First-principles data

When a neutral S vacancy (site 1 of 2) in Pt3S2Se4 (P3m1) (36-atom cell, from the pure elements) is calculated with PET-OMAD-S (machine-learned potential) (remark: doubtful: it includes the strain energy of another functional's geometry), the formation energy E_f is 1.9 eV.
We ran DFT-LDA on a neutral Si monovacancy (VSi) in β-silicon nitride (28-atom simulation cell, Si-rich chemical potentials) and found that its formation energy E_f is 12.4 eV.
We ran r2SCAN meta-GGA on a neutral Ga monovacancy (VGa) in chromium gallium carbide MAX phase (32-atom cell, μ_i = μ_i(pure element)) (remark: doubtful: it includes the strain energy of another functional's geometry) and found that its formation energy E_f is 1.7 eV.
We ran HSE06@PBE on an ordered MgS₀.₅Se₀.₅(112̄0) slab (R3m) (10.1-Å-thick slab) and found that its electron affinity is 2.9 eV.
We ran GGA-PBEsol on a neutral Ba monovacancy (VBa) in ordered Ba₀.₇₅Sr₀.₂₅ (P6₃/mmc) (24-atom host supercell) and found that its average outward movement of the atoms coordinating the defect site is -0.021 Å and its maximum displacement of a host atom from its unrelaxed position is 0.086 Å.
We ran rVV10 on a neutral Al monovacancy (VAl) in Al2 Mg3 N4 (C2/c) (36-atom host supercell) and found that its net spin magnetisation per cell is 2.926 μB and its highest spin moment of any atom is 0.275 μB.
When a gamma-lithium aluminate(001) slab (7.8-Å-thick slab) is calculated with revPBE+D3(BJ) (remark: doubtful: it includes the strain energy of another functional's geometry), the surface energy is 2.2 J/m².
When the (100) surface of D023-ZrGa3 (I4/mmm) (10.0 Å film) is calculated with GGA-PBE, the surface energy is 1.3 J/m².
When Cd4HgS5 (R3m) is calculated with MACE-MPA-0 (machine-learned potential), the elastic stiffness constant C44 is 12.42 GPa, the Poisson's ratio ν_H in the Hill approximation is 0.370, the longitudinal wave velocity of the polycrystalline aggregate is 3.709 km/s, the polycrystalline transverse sound velocity is 1.684 km/s and the θ_D from the mean sound velocity is 189.7 K.
We ran GGA-PBEsol on a zinc-blende Si₀.₅Sn₀.₅(110) slab (H-passivated thin film, t = 8.6 Å) and found that its E_vac − E_VBM is 4.6 eV.
When a Co1 Rh1(112̄0) slab (R3̄m) (3.9-Å-thick slab) is calculated with GGA-PBEsol, the total magnetic moment per atom is 1.3 μB per atom.
We ran GGA-PBEsol on a neutral O monovacancy (VO) (site 6 of 6) in In2 O6 Zn3 (R3m) (33-atom host supercell) and found that its theoretical HOMO-LUMO energy gap ΔE_HL is 0.000 eV.
When a neutral Sn vacancy in vacancy-ordered double perovskite Rb2SnBr6 (Fm-3m) (36-atom cell, from the pure elements) is calculated with PET-OMat-S (machine-learned potential) (remark: doubtful: the cell's symmetry or starting geometry may have kept it from a lower structure), the formation energy E_f is 7.2 eV.
When Se1 Te5 Zn6 (P3m1) is calculated with GGA-PBEsol, the ΔH_f is -0.4 eV atom⁻¹.
When Cd1 S2 Se2 Zn3 (P3m1) is calculated with Stillinger-Weber (force field), the elastic stiffness constant C44 is 28.75 GPa.
When the (11-20) surface of Zn3S2Se (P3m1) (5.8 Å film) is calculated with DFT-LDA, the E_vac − E_VBM is 6.1 eV.